Calculated properties

According to DFT-LDA, InTaMg2 (P4/mmm) has a formation energy of 0.15 eV/atom.
According to rSCAN, AgBO2 (I-42d) (remark: doubtful: it includes the strain energy of another functional's geometry) has a formation energy of -1.60 eV/atom.
At the PET-MAD-S 1.6+D3(BJ) (machine-learned potential) level, ordered ZnS0.25Se0.75 (P-43m) (at 4 GPa) shows a mean lattice thermal conductivity at 300 K of 19.87 W/(m K) and a mean lattice thermal conductivity at 300 K with a single isotope of each element of 20.77 W/(m K).
At the HLE17 level, KRhS2 (P-3m1) shows a calculated smallest direct gap of 1.703 eV.
At the HSE06 hybrid DFT level, Cs2NaLuCl6 double perovskite (Fm-3m) shows a volume of 31.2 Å³/atom.
At the N12 level, AlNiGe (F-43m) (at 8 GPa) (remark: without LO-TO splitting) shows a highest zone-center phonon of 326 cm-1.
According to HSE12, PbNi2O4 (Fd-3m) has a volume of 11.6 Å³/atom.
According to WC, MgHg3S4 (P-4m2) (remark: doubtful: the gap is so narrow that the bands may be inverted) has a hole mass (harmonic mean over directions) of 0.105 m_e.
According to r2SCAN+D3(BJ), AuAsS2 (Pm) (on the lattice of AuPS2) has a lowest optical phonon at the zone centre (negative if imaginary) of 74.11 cm⁻¹.
At the DFT-LDA level, PtKO6I (P312) (-0.75% biaxial strain in the (11-20) plane) shows an energy relative to the unstrained cell of 0.473 meV/atom and a mean in-plane stress, positive in tension of -0.692 GPa.
At the DFT (PBEsol) level, Ba3Ca5Cd2 (P1) shows a formation energy of -0.11 eV/atom.
According to DFT (PBEsol), MoTiC (Cm) (remark: without LO-TO splitting) has a highest zone-center phonon of 724 cm-1.
According to HSE06 hybrid DFT, W2B3 (Imm2) has a lowest optical phonon at the zone centre (negative if imaginary) of 149.2 cm⁻¹.
At the HSE06 hybrid DFT level, ordered CdSi0.5Ge0.5N2 (I-4) shows a highest zone-centre vibration of the computed cell of 868.8 cm⁻¹ and an energy of mixing from CdGeN2 and CdSiN2 in the I-42d structure of 3.645 meV/atom.
According to r2SCAN meta-GGA, NbTiSc2Ge2 (P-4m2) (remark: without LO-TO splitting) has a highest zone-center phonon of 309 cm-1.
At the DFT (PBEsol) level, AlZnCuCa (R3m) shows an elastic Debye temperature of 355.5 K.